According to HISS, an O vacancy near the interface of amorphous Al2O3 on amorphous In3GaZn2O8 (4.2 Å into the amorphous Al2O3 from interface 1, at a site bonded to 3 Al) (remark: one site in one model; one charge is only metastable; the same calculation in HSE06 missed its lab check) has a transition level above valence band of amorphous In3GaZn2O8 (+1/0) of 4.35 eV.

At the r2SCAN + Boltzmann transport level, Mo/Si-terminated A15 Mo3Si(100) with a flat, clean surface (95 Å² surface cell) (remark: this method missed its lab check on pure metals) shows a diffuseness 1 - p of electron scattering (share of drift momentum lost, 0 if specular) of 0.107, an added resistivity times thickness per surface of a thick film (averaged over current directions) of 2.14 μΩ cm nm, an added resistivity times thickness per surface of a thick film (current along the less resistive of two perpendicular surface axes) of 1.82 μΩ cm nm, an added resistivity times thickness per surface of a thick film (current along the more resistive of two perpendicular surface axes) of 2.46 μΩ cm nm, a diffuseness 1 - p of electron scattering (share of drift momentum lost, 0 if specular) (before relaxation) of 0.123 and an added resistivity times thickness per surface of a thick film (if it were fully diffuse) of 19.95 μΩ cm nm.

According to r2SCAN+rVV10//rev-vdW-DF2, H loss from CH$_{3}$NCH$_{2}$* to give CH$_{3}$NCH* and H* on the N-terminated (10$\bar{1}$1) facet of epsilon-TaN (remark: not checked against measurements) has a reaction energy (each species adsorbed separately) of -0.78 eV.

According to r2SCAN + transition-state theory with r2SCAN vibrations, interstitial Ru in Ru2Si [Pnma] (remark: this method missed its lab check on diffusion in compounds; its lowest form is Ru on Si's site plus Si interstitial; a lower path may exist) has a log10 of the defect's own diffusion coefficient in cm²/s at 300 °C (along a) of -12.0.